## MgZr3N (Pmmm), -3.6% uniaxial strain along [100], other dimensions held
r²SCAN results
DOS within ~0.2 eV of E_F: 0.587 states/eV per atom
energy difference ΔE with respect to the unstrained lattice: 17.51 meV/atom
uniaxial stress (+ tensile, − compressive): -7.948 GPa

## β-tin (I4₁/amd), +0.8% biaxial strain in the (100) plane
OFR2 results
DOS within ~0.2 eV of E_F: 0.463 states/eV per atom
Fermi velocity averaged over the Fermi surface: 12.56 10⁵ m/s
energy difference ΔE with respect to the unstrained lattice: 0.611 meV/atom
average in-plane stress (σ_xx + σ_yy)/2 (tensile > 0): 0.642 GPa

## RuCs₂Br₅Cl (I4mm)
DFT-LDA results
remark: doubtful: it includes the strain energy of another functional's geometry
ΔE_mix vs. Fm-3m Cs₂RuBr₆ and Fm-3m Cs₂RuCl₆: 10.73 meV/atom

## ordered AlTlTe₀.₅Se₁.₅ (P3m1)
GGA-PBEsol results
formation energy per atom: -0.6 eV/atom